First-principles data

r2SCAN+U gives orthorhombic BaFe<sub>2</sub>(P<sub>2</sub>O<sub>7</sub>)F<sub>2</sub> (Pmmn) a √⟨u_a²⟩ of F at 298 K of 0.118 Å, an rms displacement u<sub>rms</sub> of F along [010] at T = 298 K of 0.113 Å and an rms displacement of F along c at 298 K of 0.113 Å. r2SCAN+U gives hexagonal SrCo<sub>6</sub>O<sub>11</sub> (P6<sub>3</sub>/mmc) an rms displacement of Sr along c at 298 K of 0.073 Å, a Sr RMS displacement ⊥ c at 298 K of 0.079 Å, an rms displacement of Co along c at 298 K of 0.062 Å, a Co RMS displacement ⊥ c at 298 K of 0.050 Å, an rms displacement of O along c at 298 K of 0.066 Å and an O RMS displacement ⊥ c at 298 K of 0.065 Å. r2SCAN meta-GGA predicts that monoclinic IrSb<sub>2</sub> (P2<sub>1</sub>/c) has a √⟨u_a²⟩ of Ir at 298 K of 0.058 Å, an rms displacement u<sub>rms</sub> of Ir along [010] at T = 298 K of 0.056 Å, an rms displacement of Ir along c at 298 K of 0.057 Å, a √⟨u_a²⟩ of Sb at 298 K of 0.064 Å, an rms displacement u<sub>rms</sub> of Sb along [010] at T = 298 K of 0.062 Å and an rms displacement of Sb along c at 298 K of 0.063 Å. r2SCAN+rVV10 predicts that monoclinic Ba<sub>4</sub>Au<sub>2</sub>AsP (P2/m) has a √⟨u_a²⟩ of As at 298 K of 0.150 Å, an rms displacement u<sub>rms</sub> of As along [010] at T = 298 K of 0.112 Å, an rms displacement of As along c at 298 K of 0.114 Å, a √⟨u_a²⟩ of P at 298 K of 0.145 Å, an rms displacement u<sub>rms</sub> of P along [010] at T = 298 K of 0.112 Å and an rms displacement of P along c at 298 K of 0.115 Å. r2SCAN meta-GGA predicts that tetragonal RbTlMgF<sub>4</sub> (I4mm) has an rms displacement of F along c at 298 K of 0.126 Å and a F RMS displacement ⊥ c at 298 K of 0.127 Å. r2SCAN meta-GGA predicts that tetragonal CuHg<sub>2</sub>AlS<sub>4</sub> (I-4) has an rms displacement of Cu along c at 298 K of 0.133 Å, a Cu RMS displacement ⊥ c at 298 K of 0.134 Å, an rms displacement of Hg along c at 298 K of 0.170 Å, a Hg RMS displacement ⊥ c at 298 K of 0.148 Å, an rms displacement of Al along c at 298 K of 0.098 Å and an Al RMS displacement ⊥ c at 298 K of 0.098 Å. r2SCAN meta-GGA predicts that hexagonal EuCoOS (P6<sub>3</sub>mc) has an rms displacement of S along c at 298 K of 0.094 Å and a S RMS displacement ⊥ c at 298 K of 0.083 Å. r2SCAN meta-GGA gives tetragonal NdBi<sub>2</sub>O<sub>4</sub>Cl (P4/mmm) an rms displacement of Nd along c at 298 K of 0.092 Å, a Nd RMS displacement ⊥ c at 298 K of 0.070 Å, an rms displacement of Bi along c at 298 K of 0.080 Å, a Bi RMS displacement ⊥ c at 298 K of 0.079 Å, an rms displacement of O along c at 298 K of 0.098 Å and an O RMS displacement ⊥ c at 298 K of 0.081 Å. r2SCAN meta-GGA gives Cu1 F1 O3 Sb1 (P-1, No. 2) a √⟨u_a²⟩ of O at 298 K of 0.104 Å, an rms displacement u<sub>rms</sub> of O along [010] at T = 298 K of 0.095 Å, an rms displacement of O along c at 298 K of 0.079 Å, a √⟨u_a²⟩ of F at 298 K of 0.105 Å, an rms displacement u<sub>rms</sub> of F along [010] at T = 298 K of 0.088 Å and an rms displacement of F along c at 298 K of 0.098 Å. r2SCAN+U gives BiCoRuO6 (P312) an rms displacement of O along c at 298 K of 0.089 Å and an O RMS displacement ⊥ c at 298 K of 0.078 Å. r2SCAN+U predicts that Na2UO2(BO3) (Cmcm) has a √⟨u_a²⟩ of Na at 298 K of 0.129 Å, an rms displacement u<sub>rms</sub> of Na along [010] at T = 298 K of 0.208 Å, an rms displacement of Na along c at 298 K of 0.136 Å, a √⟨u_a²⟩ of U at 298 K of 0.082 Å, an rms displacement u<sub>rms</sub> of U along [010] at T = 298 K of 0.062 Å and an rms displacement of U along c at 298 K of 0.060 Å. r2SCAN meta-GGA gives orthorhombic Ti<sub>2</sub>GeSi<sub>3</sub> (Pmmn) a √⟨u_a²⟩ of Si at 298 K of 0.067 Å, an rms displacement u<sub>rms</sub> of Si along [010] at T = 298 K of 0.065 Å and an rms displacement of Si along c at 298 K of 0.077 Å. r2SCAN+rVV10 predicts that Sr6TeSe5 (C2/m) has a √⟨u_a²⟩ of Sr at 298 K of 0.100 Å, an rms displacement u<sub>rms</sub> of Sr along [010] at T = 298 K of 0.100 Å, an rms displacement of Sr along c at 298 K of 0.100 Å, a √⟨u_a²⟩ of Te at 298 K of 0.096 Å, an rms displacement u<sub>rms</sub> of Te along [010] at T = 298 K of 0.096 Å and an rms displacement of Te along c at 298 K of 0.096 Å. r2SCAN+rVV10 predicts that α-tin monosulfide has a √⟨u_a²⟩ of Sn at 298 K of 0.122 Å, an rms displacement u<sub>rms</sub> of Sn along [010] at T = 298 K of 0.110 Å, an rms displacement of Sn along c at 298 K of 0.132 Å, a √⟨u_a²⟩ of S at 298 K of 0.117 Å, an rms displacement u<sub>rms</sub> of S along [010] at T = 298 K of 0.106 Å and an rms displacement of S along c at 298 K of 0.124 Å. r2SCAN+U predicts that monoclinic ScGa<sub>2</sub>MoO<sub>6</sub> (C2/c) has a √⟨u_a²⟩ of Sc at 298 K of 0.080 Å, an rms displacement u<sub>rms</sub> of Sc along [010] at T = 298 K of 0.064 Å, an rms displacement of Sc along c at 298 K of 0.062 Å, a √⟨u_a²⟩ of Ga at 298 K of 0.065 Å, an rms displacement u<sub>rms</sub> of Ga along [010] at T = 298 K of 0.069 Å and an rms displacement of Ga along c at 298 K of 0.064 Å. r2SCAN meta-GGA gives Cu2HgGeSeS3 (Cm) a √⟨u_a²⟩ of Cu at 298 K of 0.126 Å, an rms displacement u<sub>rms</sub> of Cu along [010] at T = 298 K of 0.134 Å, an rms displacement of Cu along c at 298 K of 0.133 Å, a √⟨u_a²⟩ of Hg at 298 K of 0.133 Å, an rms displacement u<sub>rms</sub> of Hg along [010] at T = 298 K of 0.150 Å and an rms displacement of Hg along c at 298 K of 0.145 Å.